Simulation summary

heavily zirconium-doped In2O3 (Ia-3) with 6.25% indium-site substitution (1.9×10²¹ cm⁻³) (periodic supercell, dopant charge state q = 0, site next to 6 O, undoped r2SCAN cell parameters, site point group 2, SOC not included) was studied in TASK on r²SCAN geometries (remark: not checked against measurements; another form is close in energy, and other methods may prefer it), where its Fermi energy above the conduction band edge for jellium doping of the pure host to the same electron density equals 1.611 eV.